First-principles data

With r2SCAN meta-GGA, we obtain for WNi2Pt2 in C2/m an avg. distance from Ni to its 12 NNs of 2.660 Å and an avg. distance from Pt to its 12 NNs of 2.681 Å. With HSE06 hybrid DFT, we obtain for Au2In in Fd-3m (remark: doubtful: it includes the strain energy of another functional's geometry) a formation energy per atom of -0.07 eV per atom. Calculations on Mo6RuAlC4 in P-6m2 with PET-MAD-S 1.6 (machine-learned potential) yield a volume per atom of 12.1 Å³/atom. Calculations on YPdP in P6_3/mmc ((0001)-plane biaxial strain: +1%) with r2SCAN meta-GGA yield a strain perpendicular to the (0001) plane of -1.052 %. With DFT (PBEsol), we obtain for LaPdP in P6_3/mmc a lowest optical phonon frequency at Γ (imaginary shown as negative) of 58.90 1/cm. With MN15-L, we obtain for In2GaAlSe4 in C2 a hole conductivity effective mass (directional harmonic mean) of 0.553 m₀. Calculations on CsNaO in P4/nmm with GW (G₀W₀@HSE06) yield a calculated E_gap of 3.07 eV. With r2SCAN meta-GGA, we obtain for LuMn2Ge2 in Fmmm a magnetic moment of 1.41 Bohr magnetons per atom.